DFT results

Q: What does PBEsol on r2SCAN+rVV10 geometries give for an anatase TiO2 supercell of 16 formula units with 1 V substituting for Ti and 1 N for O (lowest-energy configuration found, zero stress, space group Pm, axes of the ideal anatase cell with a ≤ b) (remark: not checked against measurements)?
A: The a-axis Born effective charge averaged over the Ti atoms is 6.60 e, the ⟨Z*_bb⟩ of Ti is 6.39 e, the average Born effective charge of Ti along the c axis is 5.77 e, the a-axis Born effective charge averaged over the V atoms is 5.98 e, the ⟨Z*_bb⟩ of V is 5.25 e and the average Born effective charge of V along the c axis is 5.11 e.

Q: What does PBEsol on r2SCAN+rVV10 geometries give for rutile TiO2 with 4 interstitial H and 1 Ti vacancy in 16 formula units (lowest-energy configuration in the search, zero-stress geometry, symmetry P1, a ≤ b along the parent rutile axes) (remark: not checked against measurements; the rutile cell can't hold a distortion that may lower it)?
A: The a-axis Born effective charge averaged over the Ti atoms is 6.01 e, the ⟨Z*_bb⟩ of Ti is 6.01 e, the average Born effective charge of Ti along the c axis is 7.19 e, the a-axis Born effective charge averaged over the O atoms is -2.90 e, the ⟨Z*_bb⟩ of O is -2.90 e and the average Born effective charge of O along the c axis is -3.46 e.